Computed values

[ωB97X-D3(BJ)] gaseous W(N2), name: (dinitrogen)tungsten (remark: a ground state's spin is unsure): zero-point energy = 0.194 eV
[ωB97X-D3(BJ)] gaseous MoH2F3⁻, triplet, anion of: trifluorodihydridomolybdenum: zero-point energy = 0.484 eV, lowest harmonic wavenumber = 74 cm-1, highest harmonic wavenumber = 1965 cm-1
[ωB97X-D3(BJ)] gaseous Ta(NEt2), name: (diethylamido)tantalum: zero-point energy = 3.791 eV
[ωB97X-D3(BJ)] gaseous MnO2, name: manganese dioxide: zero-point energy = 0.142 eV